First-principles data

Task: estimate the r2SCAN meta-GGA result for diffusion of the pair of substitutional Cr and a vacancy on Ni sites in bulk CsCl-type NiAl (remark: not checked against measurements).
Answer: migration barrier 2.91 eV

Q: What does r2SCAN meta-GGA give for an O vacancy with added F near the interface of Si4O5N2 on Si(001) (4.7 Å into the amorphous Si4O5N2 from interface 1) (remark: one site in one model; the defect moves or rebonds away from this site; its rebonding leaves an atom further out short of a bond; not checked against measurements)?
A: The binding energy (positive if bound) relative to a free F atom (charge +1 before and after) is 6.09 eV and the binding energy (positive if bound) relative to a free F atom (Fermi level at the VBM of Si) is 6.09 eV.

Task: estimate the r²SCAN on HSE06 geometries result for the complex formed by Ti substituting for Si and the F interstitial in 4H-SiC (4H polytype, charge 0, spin 1/2, on the quasi-cubic site of Si, about Cs symmetry, nucleus: Si with 4 C at 1.83 to 1.91 Å, 3.23 Å from the atom with the most spin, mean of 2 alike) (remark: this charge is never the stable one; the isotropic part lacks core polarization).
Answer: isotropic ²⁹Si hyperfine coupling a -24.0 MHz and axial ²⁹Si hyperfine coupling b (A∥ = a + 2b) -1.06 MHz

Q: What does optB88-vdW//rev-vdW-DF2 give for dissociation of adsorbed SiHCl3 into adsorbed SiCl3 and adsorbed H on Ni-terminated δ-Ni2Si(100), axes ordered b < a < c, at a PF3 precoverage of 2.9 nm⁻² (cell cross-section 1.05 nm^2) (remark: the same calculation in rev-vdW-DF2 missed its lab check on clean surfaces' barriers; the layer rearranges into a higher form than its reference, and a lower one may exist)?
A: The reverse activation barrier from the separately adsorbed products is 0.54 eV, the energy of the transition state relative to the gas-phase reactant is -1.26 eV and the energy of the transition state less that on the clean surface, both relative to the gas is 0.22 eV.

Task: estimate the r2SCAN meta-GGA result for an In vacancy near the interface of Al2O3 on In0.5Ga0.5As(110) (7.0 Å into the In0.5Ga0.5As from interface 2, the lower (110) face of In0.5Ga0.5As against Al2O3, at a site bonded to 4 As) (remark: one site in one model; the same calculation in HSE06 missed its lab check).
Answer: effective correlation energy U (charge -1) 0.07 eV and effective correlation energy U (charge -2) 0.29 eV

Q: What does r2SCAN meta-GGA give for N substituting for S in molybdenite (MoS2) (P63/mmc) (net magnetization 1 μB (q = 0), 0 μB (q = -1)) (remark: depends on the cell's size; such values missed their lab check)?
A: The relaxation energy (charge 0, from the geometry of charge -1) is 0.02 eV, the Huang Rhys factor (charge 0, from the geometry of charge -1) is 0.51, the effective phonon energy (charge 0, along the 0/-1 configuration coordinate) is 28 meV, the relaxation energy (charge -1, from the geometry of charge 0) is 0.02 eV, the Huang Rhys factor (charge -1, from the geometry of charge 0) is 0.53 and the effective phonon energy (charge -1, along the 0/-1 configuration coordinate) is 30 meV.

Task: estimate the DFT-LDA result for polar orthorhombic (Pca2_1) HfO2, Al on 3.12% of cation sites, Sc on 3.12% of cation sites, compensating O vacancies on 1.56% of O sites (zero external stress, random alloy modelled by one Hf30AlScO63 SQS).
Answer: mean static permittivity (at fixed strain) 20.9, static permittivity along the long axis a (at fixed strain) 18.7, static permittivity along b (at fixed strain) 22.9 and static permittivity along the polar axis c (at fixed strain) 21.1

Task: estimate the r²SCAN+rVV10 result for the reaction N-H* + HfCl4 → N-HfCl3* + HCl (first ligand exchange) on β-Si3N4 (0001) surface with NH2 and NH densities of 6.0 and 6.0 nm⁻², respectively (periodic surface cell, 1.50 nm²) (remark: not checked against measurements).
Answer: adsorption energy before reaction (negative if bound) -1.35 eV

Task: estimate the LAK ΔSCF on r²SCAN geometries result for an In atom (neighbours O at 2.08, 2.14, 2.22 and 2.33 Å; H at 1.76 Å; nearest metal Ga at 2.88 Å; 1.76 Å from the defect) at interstitial H (charge -1; as H on metal; nearest metals In at 1.8 Å, In at 2.2 Å, Ga at 3.0 Å, Zn at 3.6 Å and In at 3.7 Å) in a-In–Ga–Zn–O with cation ratio In:Ga:Zn = 3:2:1 (remark: not checked against measurements; a learned potential made the glass; usually not the lowest form at this charge; includes a lasting rearrangement of the glass; without the cell's charged background, about 0.2 eV higher per unit of positive charge).
Answer: core-level In 3d binding-energy shift (relative to its element's mean in the defect-free film) 0.35 eV

Q: What does ωB97X-D3(BJ) give for the homogeneous gas reaction in which IrCl(CO)3 and SiH2I2 swap ligands to yield IrI(CO)3 and SiH2ClI?
A: The Ir-I distance (new bond in the first product) is 2.62 Å, the Ir-I Mayer bond order (new bond in the first product) is 0.75, the Hirshfeld charge on the Ir in the first product is -0.04 e, the Si-Cl distance (new bond in the second product) is 2.04 Å, the Si-Cl Mayer bond order (new bond in the second product) is 1.18 and the Hirshfeld charge on the Si in the second product is 0.30 e.

Q: What does transition-state theory on RPBE with PBEsol's prefactor give for a single Ag adatom at a triangular-microfacet step edge (B step) on the (0001) face of Hf (remark: the same calculation in r2SCAN+rVV10 missed its lab check on barriers; the prefactor is assumed, and may be tenfold off)?
A: The rate per path of descending the step by exchange (25 °C) is 0.00058 s⁻¹, the rate per path of descending the step by exchange (100 °C) is 0.71 s⁻¹, the rate per path of descending the step by exchange (250 °C) is 2400 s⁻¹ and the rate per path of descending the step by exchange (400 °C) is 210000 s⁻¹.

Task: estimate the HSE06 hybrid DFT result for Ta substituting for Ti in rutile (TiO2) (charge 0, spin 1/2, about C2v symmetry, nucleus: Ti with 6 O at 1.92 to 2.00 Å, 3.56 Å from the atom with the most spin, mean of 2 alike) (remark: not checked against measurements; the defect's images may have set the spin's place).
Answer: quadrupole coupling eQVzz/h of ⁴⁷Ti -14.5 MHz and field-gradient asymmetry η 0.33

Q: What does PBE0-D3(BJ)//ωB97X-D3(BJ) give for the gas-phase reaction Ti(OH)Br3 + H2O → Ti(OH)2Br2 + HBr (remark: the same calculation in ωB97M-V missed its lab check on activation energies)?
A: The activation enthalpy at 298 K (from separated reactants, singlet path) is 28.7 kJ/mol.

Q: What does r²SCAN+rVV10 give for a C atom (bonded to 3 C and Ru) of intact adsorbed Ru(EtCp)2 on bare monoclinic HfO2(001) (coverage 0.95 per nm²) (remark: the surface is metastable, as it has a lower form; partly dissociated, with a bond stretched by over 18%; a bond of the surface opens)?
A: The shortest bond length C-C is 1.44 Å, the longest bond length C-C is 1.50 Å, the bond length C-Ru is 2.11 Å and the height above the adsorbate-free surface's top heavy atom is 3.6 Å.

Q: What does DD-PBE0 on HSE06 geometries give for the Ni interstitial in sapphire (Al2O3) (charge +1, spin 1/2, about Ci symmetry, nucleus: Al with 6 O at 1.84 to 1.99 Å, 3.68 Å from the atom with the most spin, mean of 2 alike)?
A: The net spin on the atom (in its Voronoi cell) is 0.001 electrons.

Task: estimate the harmonic transition-state theory on rev-vdW-DF2 result for the SiH3Cl* → SiH3* + Cl* step on a CoSi(100) slab with Co/Si termination and 2.6 acac per nm² already adsorbed (1.56 nm² cell, acac: acetylacetonate) (remark: this method missed its lab check on clean surfaces' barriers; the barrier may be too high, as the path starts above the reactants' lowest state).
Answer: log10 of the forward rate constant in s⁻¹ (200 °C) 5.3, log10 of the forward rate constant in s⁻¹ (300 °C) 6.6, log10 of the forward rate constant in s⁻¹ (400 °C) 7.5, log10 of the backward rate constant in s⁻¹ (300 °C, per site at unit coverages) 5.8 and log10 of the reaction probability per collision from the gas (300 °C, if the layer doesn't block it) -6.1

Q: What does ωB97M-V//ωB97X-D3(BJ) give for the gas-phase reaction MoH2Cp2 + Si(NH2)(OSiH3)3 → MoH(NH2)Cp2 + SiH(OSiH3)3 (second reactant: a molecular model of an amino group on oxide; surface modeled: silicon oxynitride)?
A: The Eckart tunneling factor at the highest transition state (100 °C) is 1, the Eckart tunneling factor at the highest transition state (200 °C) is 1, the Eckart tunneling factor at the highest transition state (300 °C) is 1 and the Eckart tunneling factor at the highest transition state (400 °C) is 1.

Task: estimate the PBE0-D3(BJ)//ωB97X-D3(BJ) result for the gas-phase dissociative ionization e⁻ + Cu(nacnac)(OH2) → Cu(OH2)⁺ + nacnac + 2 e⁻ (nacnac: N,N'-dimethyl-2,4-pentanediiminato) (remark: not checked against measurements).
Answer: thermochemical threshold energy at 0 K 9.89 eV

Task: estimate the r²SCAN with half a core hole result for an O atom (neighbours Ga at 1.83 Å (which has 4 O), Zn at 1.97 Å (4 O), In at 2.08 Å (4 O)) in amorphous In-Ga-Zn oxide (In:Ga:Zn = 1:3:2) (defect-free, quenched sample 7, 1 eV broadening, energy scale calibrated to ZnO's measured peak) (remark: such values missed their lab check; a learned potential made the glass).
Answer: onset of the O K-edge absorption (where the cross-section reaches 0.25 Mb) 531.99 eV, centroid of the O K-edge absorption (over 528 to 548 eV) 538.79 eV, peak energy of the O K-edge absorption (1st of 3 peaks) 533.6 eV, peak energy of the O K-edge absorption (2nd of 3 peaks) 536.9 eV and peak energy of the O K-edge absorption (3rd of 3 peaks) 545.0 eV

Q: What does r²SCAN on r²SCAN+rVV10 geometries give for a surface Zr atom (bonded to 6 O, and to O of the adsorbate; 1.6 Å below the adsorbate-free surface's top heavy atom) beside intact adsorbed W(CO)6 on hydroxylated monoclinic ZrO2(-111), with 4.5 bridging OH per nm² (coverage 0.75 per nm²)?
A: The Bader charge of Zr (ground state) is 2.63 e and the Bader charge of Zr (with the core hole, counting its charge) is 2.70 e.

Task: estimate the rev-vdW-DF2 result for Mo(CO)6 adsorbed at 8.5 CO nm⁻² precoverage on the Si-terminated tetragonal MoSi2(112) surface (cell cross-section 1.65 nm^2) (remark: this method missed its lab check on clean surfaces; the surface itself rearranges; the layer rearranges into a lower form than its reference; an adsorbed state may be short-lived; may include a further rebuilding of the surface; the layer is metastable).
Answer: adsorption energy (negative if bound) 0.09 eV and change in adsorption energy from the clean surface (positive if weaker) 0.63 eV

Q: What does r2SCAN meta-GGA give for a Zn atom (neighbours O at 1.96, 1.99 and 2.36 Å; nearest metal Zn at 2.86 Å; 1.81 Å from the defect) with the most spin in its sphere at an O vacancy (charge +1; the missing O was bonded to 2 Ga and 2 Zn; nearest metals Zn at 1.8 Å, Zn at 1.8 Å, Ga at 2.1 Å, Ga at 2.4 Å and Ga at 3.5 Å) in amorphous oxide of Ga and Zn in the atomic ratio 2:1 (remark: a learned potential made the glass; this form is never the stable one in HSE06)?
A: The net s spin on the atom (in its PAW sphere) is 0.100 electrons, the net p spin on the atom (in its PAW sphere) is 0.053 electrons and the net d spin on the atom (in its PAW sphere) is 0.006 electrons.

Task: estimate the HSE06 on r²SCAN geometries result for a Ga atom (bonded to 4 O; 3.26 Å from the defect) at an O vacancy (charge 0; the missing O was bonded to 3 Ga; nearest metals Ga at 1.4 Å, Ga at 1.6 Å, Ga at 2.6 Å, Ga at 3.3 Å and Ga at 3.3 Å) in amorphous oxide of Ga and Zn in the atomic ratio 5:1 (remark: such values missed their lab check; a learned potential made the glass; includes a lasting rearrangement of the glass).
Answer: quadrupole coupling C_Q of ⁷¹Ga 26.0 MHz

Task: estimate the harmonic transition-state theory on rev-vdW-DF2 result for the reaction Al(CH3)2Cl* → Al(CH3)2* + Cl* on Al-terminated θ-CuAl2(001) precovered with 3.8 (Cp) per nm² (1.83 nm² cell) (remark: this method missed its lab check on clean surfaces' barriers; the surface itself rearranges; an adsorbed state may be short-lived; the barrier may be far too high, as the path may not begin at the reactant's lowest pose; the layer rearranges into a higher form than its reference, and a lower one may exist; the search may have missed a lower arrangement of the layer; only an estimate, as no saddle converged; may be too fast, as any rise to the separated fragments isn't counted).
Answer: log10 of the forward rate constant in s⁻¹ (200 °C) 0.0, log10 of the forward rate constant in s⁻¹ (300 °C) 2.2 and log10 of the forward rate constant in s⁻¹ (400 °C) 3.7

Task: estimate the HSE06 on r²SCAN geometries result for an O atom (bonded to 3 Ga; 3.32 Å from the defect) at interstitial H (charge -1; as H on metal; nearest metals In at 1.7 Å, Zn at 2.7 Å, Zn at 2.9 Å, Ga at 3.3 Å and Ga at 3.8 Å) in a-In–Ga–Zn–O with cation ratio In:Ga:Zn = 2:3:1 (remark: such values missed their lab check; a learned potential made the glass; usually not the lowest form at this charge; includes a lasting rearrangement of the glass).
Answer: quadrupole coupling C_Q of ¹⁷O 5.33 MHz

Q: What does r2SCAN meta-GGA give for an extra Pd atom in amorphous NbN (relaxed from the largest voids, mean over sites) (remark: a learned potential made the glass)?
A: The Bader charge of Pd (at the easiest hop's saddle) is -0.62 e, the Bader volume of Pd (at the easiest hop's saddle) is 18.8 Å³, the magnetic moment of Pd (at the easiest hop's saddle) is 0 μB and the distance from Pd to its nearest atom (at the easiest hop's saddle) is 2.17 Å.

Q: What does LAK ΔSCF on r²SCAN geometries give for a Zn atom (neighbours O at 1.85, 1.87 and 2.02 Å; nearest metal Zn at 2.75 Å; 2.18 Å from the defect) at an O vacancy (charge +2; the missing O was bonded to 3 Zn; nearest metals Zn at 2.1 Å, Zn at 2.2 Å, Zn at 2.8 Å, Zn at 2.8 Å and Zn at 3.2 Å) in amorphous oxide of In and Zn in the atomic ratio 1:2 (remark: not checked against measurements; a learned potential made the glass; without the cell's charged background, about 0.2 eV higher per unit of positive charge)?
A: The core-level Zn 2p binding-energy shift (relative to its element's mean in the defect-free film) is 1.26 eV.

Q: What does LAK on r²SCAN geometries give for an O atom (bonded to 3 In and 1 Zn; 2.93 Å from the defect) at an O vacancy (charge 0; the missing O was bonded to 4 In; nearest metals In at 1.9 Å, In at 1.9 Å, In at 2.3 Å, In at 2.4 Å and In at 3.8 Å) in amorphous oxide of In and Zn in the atomic ratio 5:1 (remark: such values missed their lab check; a learned potential made the glass; it may ionize in a larger cell)?
A: The quadrupole coupling C_Q of ¹⁷O is 2.42 MHz.

Q: What does CCSD(T) with measured sublimation enthalpies give for the reaction Cu(P(CH3)3)Cp(g) + 25/4 O2(g) → Cu(s) + P(CH3)3(g) + 5 CO2(g) + 5/2 H2O(g)?
A: The reaction enthalpy at 298 K is -27.66 eV.

Task: estimate the HSE06 hybrid DFT result for an added N atom (bonded to 2 O at 1.20 to 1.26 Å and 1 Hf at 2.30 Å; 0.3 Å into the amorphous HfO2 from the interface) at an O vacancy with added N (charge +5; 0.3 Å into the amorphous HfO2 from the interface) in a stack of a-HfO2/a-InGa3Zn2O8 stack (remark: one small model of the interface; includes a wider rearrangement of the stack; atoms move off their sites).
Answer: intrinsic-atomic-orbital (IAO) charge of N (ground state) 0.37 e

Q: What does LAK on r²SCAN geometries give for an O atom (bonded to 3 Ga; 3.25 Å from the defect) at an O vacancy with one H 2.0 Å away (charge -1; as H on metal; the missing O was bonded to 1 In and 2 Ga; the metals nearest to the vacant site are Ga at 1.5 Å, In at 1.6 Å, Ga at 2.3 Å, Ga at 3.3 Å and Zn at 3.6 Å) in a-In–Ga–Zn–O with cation ratio In:Ga:Zn = 1:4:1 (remark: such values missed their lab check; a learned potential made the glass; metals trap two of the electrons, and in HSE06 such forms are almost never as stable as charge +1)?
A: The quadrupole coupling C_Q of ¹⁷O is 3.97 MHz.

Q: What does RPBE//r²SCAN+rVV10 give for the etch step (*As)2(*AsF)InF → the surface without it + InF(g) (InF leaving; once the site has reacted with 1 F2) on pristine InAs(110) surface (1.57 nm^2 surface supercell) (remark: not checked against measurements)?
A: The reaction energy (to the separated products) is 1.15 eV and the desorption energy of the gaseous product is 0.88 eV.